formula  system  functional  remark  result
clean (110)-oriented RuAl surface  surface Al atom (bonded to 6 Ru and 3 Al, and to F of the adsorbate; level with the adsorbate-free surface's top heavy atom) beside reacted MoF6 (split into F5Mo (on Al and Ru) and F (on Al and Ru)), coverage 1.00 per nm²  r2SCAN ΔSCF on r2SCAN+rVV10 geometries  its lab check passed, but had no case like this; its calibration, in a metal, may not carry over; other products may be lower  core-level Al 2p3/2 binding energy (from the Fermi level, calibrated to one measured line) 72.28 eV
clean α-Al2O3(0001)  surface Al atom (bonded to 3 O, and to Cl of the adsorbate; 0.5 Å above the adsorbate-free surface's top heavy atom) beside reacted Cl2 (split into Cl (on O) and Cl (on Al)), coverage 0.73 per nm²  HSE06 ΔSCF on r2SCAN+rVV10 geometries  its lab check passed, but had no case like this; its calibration, in a metal, may not carry over; other products may be lower  core-level Al 2p3/2 binding energy (from the vacuum level of the adsorbate-free surface, calibrated to one measured line) 77.71 eV